Simulation summary

OsAsP [Pmn21], start: r²SCAN
functional: GW (G₀W₀@r2SCAN)
calculated bandgap: 1.1 eV

RbNb3Mo2O14 [P-3m1]
functional: HSE06
calculated bandgap: 3.6 eV